Task: estimate the r²SCAN+rVV10//rev-vdW-DF2 result for the dissociation of adsorbed NH into adsorbed H and N on Rh(211) (remark: not checked against measurements; the slab's lower magnetic state isn't used).
Answer: reaction energy (each species adsorbed separately) -0.22 eV

Task: estimate the optB88-vdW//rev-vdW-DF2 result for the reaction RuCp(CO)2* → Ru(CO)2* + (Cp)* on Ru(10-15) (remark: this method puts whole depositions too far uphill).
Answer: reaction energy (each species adsorbed separately) -0.24 eV

Task: estimate the r²SCAN+rVV10//rev-vdW-DF2 result for the reaction PhEt* + O* → cyclo[C(CHCH3)CHCHCHCHCH]* + OH* on Mo(111) (PhEt: ethylbenzene) (remark: not checked against measurements).
Answer: reaction energy (each species adsorbed separately) 0.05 eV

Q: What does RPBE//rev-vdW-DF2 give for the CCHCHCHC + O → CCHCCHC + OH reaction with all species adsorbed on Co(0001) (remark: not checked against measurements)?
A: The reaction energy (each species adsorbed separately) is 1.25 eV.

Q: What does optB88-vdW//r²SCAN+rVV10 give for the reaction O-H* + Mo(MeCp)(CO)2(NO) → O-Mo(CO)2(NO)* + MeCpH (Mo(MeCp)(CO)2(NO) = dicarbonyl(methylcyclopentadienyl)(nitrosyl)molybdenum) on β-Si3N4(0001) slab carrying 6.0 OH and 6.0 NH surface groups per nm² (supercell area of 1.50 nm²) (remark: not checked against measurements; the slab has a lower form)?
A: The reaction energy (from the separated reactants to the separated products) is 0.79 eV.

Task: estimate the RPBE//rev-vdW-DF2 result for the reaction AlH2(Me-amd)* → AlH2* + Me-amd* on Al-terminated RuAl(100) (Me-amd: N,N'-dimethylacetamidinate) (remark: this method puts whole depositions too far uphill).
Answer: reaction energy (each species adsorbed separately) -0.15 eV

Q: What does RPBE//rev-vdW-DF2 give for *C2H5 → *CH3CH + *H on NiSi2(111) (Si-terminated) (remark: not checked against measurements)?
A: The reaction energy (each species adsorbed separately) is 1.16 eV.

Task: estimate the rev-vdW-DF2 result for the reaction Ir(C2H5)F5* → Ir(C2H4)F5* + H* on Ir(111) (remark: this method puts whole depositions too far uphill).
Answer: reaction energy (each species adsorbed separately) -0.38 eV

Q: What does r²SCAN+rVV10//rev-vdW-DF2 give for the elementary step NH2* + O* → NH* + OH* on Al/Ir-terminated IrAl(110) (remark: not checked against measurements)?
A: The reaction energy (each species adsorbed separately) is 0.16 eV.

Task: estimate the r²SCAN+rVV10 result for the etch step (*Si)GeI3 + I(g) → *Si• + GeI4(g) (I• breaking the last Ge-Si back bond, from the Ge side) on Si(111), with one H on each top Si atom (1.15 nm² cell) (remark: not checked against measurements; without the halogen atom's spin-orbit coupling).
Answer: reaction energy (from the separated reactants to the separated products) -0.02 eV

Task: estimate the optB88-vdW//r²SCAN+rVV10 result for the reaction Mo(NtBu)2(NMe2)2 → Mo(NtBu)2(NMe2)* + NMe2* (Mo(NtBu)2(NMe2)2 = bis(tert-butylimido)bis(dimethylamido)molybdenum) at a full inhibitor layer of ethanol (bound by EtOH → C2H5O* + ½ H2; 6.7 per nm²) on clean tungsten (110) surface (supercell area of 1.48 nm²) (remark: not checked against measurements; a product has no bond to the surface, and might desorb; the inhibitors move aside, over an unknown barrier).
Answer: reaction energy (from the separated reactants to the adsorbed products) 1.26 eV

Task: estimate the RPBE//rev-vdW-DF2 result for the reaction CH2NH2* → CH2* + NH2* on Ni-terminated δ-Ni2Si(100) (axes b < a < c) (remark: not checked against measurements).
Answer: reaction energy (each species adsorbed separately) -0.17 eV

Q: What does rev-vdW-DF2 give for the Al(C2H5)2* + TiF4* → Al(C2H5)2F* + TiF3* step on the (110) surface of Al3Ti with Al termination (remark: this method puts whole depositions too far uphill)?
A: The reaction energy (each species adsorbed separately) is 0.58 eV.

Task: estimate the rev-vdW-DF2//r²SCAN+rVV10 result for the etch step (*Si)GeF3 + F(g) → *Si• + GeF4(g) (F• breaking the last Ge-Si back bond, from the Ge side; once the site has reacted with 2 F2) on Si0.5Ge0.5(100)-(2×1) surface, each dimer atom capped by one F (Ge site with initial d(Ge–F) = 1.70, 1.74, 1.75 Å and d(Ge–Si) = 2.38 Å, 1.22 nm² supercell) (remark: not checked against measurements; one random arrangement of the alloy).
Answer: reaction energy (from the separated reactants to the separated products) -3.05 eV

Task: estimate the rev-vdW-DF2 result for Ta(CH3)Cl(ads) → TaCl(ads) + CH3(ads) on Al3Ta(110) with Al termination (remark: this method puts whole depositions too far uphill).
Answer: reaction energy (each species adsorbed separately) 0.38 eV

Task: estimate the optB88-vdW//r²SCAN+rVV10 result for the reaction O-H* + RuCpEt(CO)2 → O-RuEt(CO)2* + CpH (RuCpEt(CO)2 = dicarbonyl(cyclopentadienyl)(ethyl)ruthenium) on TiN(111) capped by 1 ML O in the next-layer N positions, with one in three O bearing H (supercell area of 0.93 nm²) (remark: not checked against measurements).
Answer: reaction energy (from the separated reactants to the separated products) -0.20 eV

Q: What does rev-vdW-DF2 give for SiCl2I* dissociation to SiCl2* + I* on Si-terminated RhSi(011), a MnP-type structure indexed with b < a < c (remark: not checked against measurements)?
A: The reaction energy (each species adsorbed separately) is -0.56 eV.

Q: What does HSE06-D3(BJ)//r²SCAN+rVV10 give for the reaction O-H* + Ru(cymene)(chd) → O-Ru(chd)(cymene·H)* (Ru(cymene)(chd) = (1,3-cyclohexadiene)(p-cymene)ruthenium) at a full inhibitor layer of acetic acid (bound by AcOH + OH* → C2H3O2* + H2O; 3.4 per nm²), less one molecule per cell, on amorphous SiO2 with 4.1 OH per nm² (1.45 nm² cell) (remark: not checked against measurements; one patch of a glass that a learned potential made; the slab has a lower form)?
A: The reaction energy (from the separated reactants to the adsorbed products) is 0.20 eV.

Task: estimate the rev-vdW-DF2 result for the surface reaction CH3C(N)NC(CH)O_ads → CH3C(N)N_ads + CHCO_ads over Cu(111) (remark: not checked against measurements).
Answer: reaction energy (each species adsorbed separately) 0.75 eV

Q: What does r²SCAN+rVV10//rev-vdW-DF2 give for splitting of cyclo[CH(SiH2)CHCHCHCH]* into cyclopentadienyl* and SiH2* on C54-type TiSi2(111) with Si termination (remark: not checked against measurements; the surface itself rearranges)?
A: The reaction energy (each species adsorbed separately) is -0.32 eV.

Q: What does r²SCAN on r²SCAN+rVV10 geometries give for the reaction Si-O + H2O → Si-OH + H-O of one molecule with one Si-O bond in vitreous Hf2Si2O5N2 (one bond chosen as representative, 1.59 Å long, coordination 3 O + 1 N at the attacked Si and 2 Si at the leaving O, angle at that O 171°) (remark: the same calculation in r2SCAN+rVV10 missed its lab check on reaction energies; a learned potential made the glass; other bonds change too; the search is unsure in glasses with a metal; the attacked bond doesn't fully break)?
A: The reaction energy (from the free gas and the empty glass, negative if favourable) is 1.00 eV.

Q: What does r²SCAN+rVV10//rev-vdW-DF2 give for the reaction NH* → H* + N* on Al/Ni-terminated NiAl(110) (remark: not checked against measurements)?
A: The reaction energy (each species adsorbed separately) is 0.34 eV.

Q: What does ωB97M-V//r²SCAN+rVV10 give for the ligand transfer F* + Al(CH3)3 → CH3* + AlF(CH3)2, which hands CH3 to the added Zr atom (originally bonded to 6 F) on β-ZrF4(100) + 1 ZrF4 unit (cell area 1.54 nm²) (remark: not checked against measurements; the product has a lower form)?
A: The reaction energy (from the separated reactants to the separated products) is 0.89 eV and the desorption energy of the gaseous product is 2.47 eV.

Q: What does optB88-vdW//rev-vdW-DF2 give for the reaction Co(tmeda)* → Co* + tmeda* on Si-terminated CoSi2(111) precovered with 2.7 Co per nm² (1.12 nm² cell, tmeda: tetramethylethylenediamine) (remark: this method puts whole depositions too far uphill)?
A: The reaction energy (each species adsorbed separately) is 0.04 eV.

Q: What does r²SCAN+rVV10//rev-vdW-DF2 give for CH2CHCHCH2(ads) → CH2CHCHCH(ads) + H(ads) on Si-terminated tetragonal MoSi2(112) (remark: not checked against measurements)?
A: The reaction energy (each species adsorbed separately) is 0.19 eV.

Q: What does PBE0-D3(BJ) on r²SCAN+rVV10 geometries give for the reaction Si-O + H2O → Si-OH + H-O of one molecule with one Si-O bond in vitreous ZrSiO4 (for cleavage of one typical 1.58 Å bond between the Si under attack (bound to 4 O) and the departing O (bound to 1 Si and 1 Zr, bond angle 140°)) (remark: the same calculation in r2SCAN+rVV10 missed its lab check on reaction energies; a learned potential made the glass; other bonds change too; the search is unsure in glasses with a metal; the attacked bond doesn't fully break)?
A: The reaction energy (from the free gas and the empty glass, negative if favourable) is 0.51 eV.

Q: What does rev-vdW-DF2//r²SCAN+rVV10 give for the etch step (*Ge)2(*GeCl)GeCl + Cl(g) → (*Ge)(*GeCl)GeCl2 + *Ge• (Cl• breaking the Ge-Ge back bond) on (2×1)-reconstructed Ge(100) carrying one Cl on every dimer atom (cell area 1.28 nm²) (remark: not checked against measurements; its electronic state is in doubt; without the halogen atom's spin-orbit coupling)?
A: The reaction energy (from the separated reactants to the product, at the best site found) is -1.62 eV.

Task: estimate the rev-vdW-DF2 on r²SCAN+rVV10 geometries result for the reaction Ga-O + H2 → Ga-H + H-O of one molecule with one Ga-O bond in vitreous InGaZnO4 (single reaction site chosen for low E_product, 1.84 Å bond, first shell of attacked Ga: 4 O, of leaving O: 2 Ga and 1 Zn, θ at O = 89° and 96° relative to the bond) (remark: the same calculation in r2SCAN+rVV10 missed its lab check on reaction energies; a learned potential made the glass; other bonds change too; the search is unsure in glasses with a metal; reducing the cations instead may be far more favourable).
Answer: reaction energy (from the free gas and the empty glass, negative if favourable) -0.01 eV

Q: What does rev-vdW-DF2//r²SCAN+rVV10 give for the etch step *Mg + *OH + HCl(g) → *Mg-Cl + H2O(g) (HCl turning OH into H2O; once the site has reacted with 1 HCl) on bare MgO(100) (1.41 nm² cell) (remark: not checked against measurements; other bonds change too)?
A: The reaction energy (from the separated reactants to the separated products, at the best site found) is 0.50 eV.

Task: estimate the optB88-vdW//r²SCAN+rVV10 result for the reaction O-[C4H12NSi]* + MoOCl4 → O-MoCl4(O[C4H12NSi])* at a full inhibitor layer of bis(dimethylamino)dimethylsilane (bound by SiMe2(NMe2)2 + H* → SiC4H12N* + C2H7N; 1.8 per nm²) on amorphous Al2O3 with 7.2 OH per nm² (1.11 nm² cell) (remark: not checked against measurements; one patch of a glass that a learned potential made; the slab has a lower form).
Answer: reaction energy (from the separated reactants to the adsorbed products) -0.96 eV

Task: estimate the rev-vdW-DF2 result for the bond scission of adsorbed C2H6 that gives C2H5* and H* on nickel (111) (remark: not checked against measurements).
Answer: reaction energy (each species adsorbed separately) 0.05 eV

Task: estimate the r²SCAN+rVV10 result for the reaction Si-N + H2 → Si-H + H-N of one molecule with one Si-N bond in amorphous SiCN:H dielectric whose H atomic fraction is 39% (represented by Si36N22C28H54) (at one 1.77 Å bond picked for a low product, with the attacked Si bonded to 1 H, 1 N and 2 C, and the leaving N to 1 H and 2 Si at angles of 114° and 121° to the bond) (remark: this method missed its lab check on reaction energies; the glass is a bond-switching model).
Answer: reaction energy (from the free gas and the empty glass, negative if favourable) -0.79 eV